Calculated properties

1. a-InGaZnO$_{4}$ (low density, 5.53 g/cc), O atom (bonded to 2 In and 1 Ga; 2.63 Å from the defect) at interstitial H (charge -1; as a hydroxyl; nearest metals Zn at 2.4 Å, Zn at 2.5 Å, Zn at 2.6 Å, In at 3.3 Å and Ga at 3.4 Å): HSE06 on r2SCAN geometries (remark: such values missed their lab check; a learned potential made the glass; it may ionize in a larger cell; metals trap two of the electrons, and in HSE06 such forms are almost never as stable as charge +1; includes a lasting rearrangement of the glass) C_Q (e²qQ/h) of ¹⁷O 5.06 MHz
2. amorphous indium gallium zinc oxide with an atomic ratio of In:Ga:Zn = 3:1:1, O atom (bonded to 2 In and 2 Zn; 3.45 Å from the defect) at interstitial H (charge -1; as a hydroxyl; nearest metals In at 2.5 Å, In at 2.6 Å, In at 2.7 Å, Zn at 2.8 Å and In at 2.8 Å): LAK on r2SCAN geometries (remark: such values missed their lab check; a learned potential made the glass; metals trap two of the electrons, and in HSE06 such forms are almost never as stable as charge +1; includes a lasting rearrangement of the glass) C_Q (e²qQ/h) of ¹⁷O 2.85 MHz
3. amorphous Ga-Zn-O with Ga:Zn = 2:1, O atom (bonded to 1 Ga and 2 Zn; to 2 Ga and 2 Zn without the defect; 3.99 Å from the defect) at interstitial H (charge -1; as a hydroxyl; nearest metals Ga at 2.5 Å, Ga at 2.5 Å, Zn at 2.9 Å, Ga at 3.0 Å and Ga at 3.2 Å): LAK on r2SCAN geometries (remark: such values missed their lab check; a learned potential made the glass; metals trap two of the electrons, and in HSE06 such forms are almost never as stable as charge +1; includes a lasting rearrangement of the glass) C_Q (e²qQ/h) of ¹⁷O 2.03 MHz
4. amorphous indium gallium zinc oxide with an atomic ratio of In:Ga:Zn = 4:1:1, O atom (bonded to 2 In, 1 Ga and 1 Zn; 2.67 Å from the defect) at an O vacancy holding two H (charge +2; as one H on metal and a hydroxyl; the missing O was bonded to 2 In, 1 Ga and 1 Zn; nearest metals In at 1.6 Å, Ga at 2.4 Å, In at 2.5 Å, Zn at 2.8 Å and In at 3.7 Å): r2SCAN meta-GGA (remark: such values missed their lab check; a learned potential made the glass) C_Q (e²qQ/h) of ¹⁷O 2.72 MHz, EFG tensor asymmetry 0.75
5. amorphous In-Ga-Zn oxide (In:Ga:Zn = 1:3:6), O atom (bonded to 3 Zn at 1.89 to 1.92 Å), defect-free, quenched sample 3: HSE06 on r2SCAN geometries (remark: such values missed their lab check; a learned potential made the glass) C_Q (e²qQ/h) of ¹⁷O 3.04 MHz
6. am-Ga$_{2}$O$_{3}$, O atom (bonded to 3 Ga; 2.37 Å from the defect) at an O vacancy (charge +2; the missing O was bonded to 3 Ga; nearest metals Ga at 2.0 Å, Ga at 2.1 Å, Ga at 2.7 Å, Ga at 3.0 Å and Ga at 3.0 Å): LAK on r2SCAN geometries (remark: such values missed their lab check; a learned potential made the glass) C_Q (e²qQ/h) of ¹⁷O 5.30 MHz
7. amorphous indium gallium zinc oxide with an atomic ratio of In:Ga:Zn = 2:2:1, O atom (bonded to 2 In, 1 Ga and 1 Zn; 3.24 Å from the defect) at interstitial H (charge +1; as a hydroxyl; nearest metals Ga at 2.3 Å, Zn at 2.5 Å, Zn at 2.9 Å, In at 3.0 Å and In at 3.1 Å): HSE06 on r2SCAN geometries (remark: such values missed their lab check; a learned potential made the glass) C_Q (e²qQ/h) of ¹⁷O 1.37 MHz
8. amorphous In-Ga-O with In:Ga = 1:2, O atom (bonded to 4 Ga; 3.38 Å from the defect) at interstitial H (charge -1; as H on metal; nearest metals Ga at 1.5 Å, Ga at 2.2 Å, Ga at 2.8 Å, Ga at 3.1 Å and Ga at 3.7 Å): r2SCAN meta-GGA (remark: such values missed their lab check; a learned potential made the glass; usually not the lowest form at this charge; includes a lasting rearrangement of the glass) C_Q (e²qQ/h) of ¹⁷O 2.94 MHz, EFG tensor asymmetry 0.55
9. amorphous indium gallium zinc oxide with an atomic ratio of In:Ga:Zn = 4:2:3, O atom (bonded to 3 In; 3.33 Å from the defect) at interstitial H (charge +1; as a hydroxyl; nearest metals Zn at 2.4 Å, Zn at 2.5 Å, Zn at 2.6 Å, In at 2.8 Å and In at 3.6 Å): HSE06 on r2SCAN geometries (remark: such values missed their lab check; a learned potential made the glass; includes a lasting rearrangement of the glass) C_Q (e²qQ/h) of ¹⁷O 4.43 MHz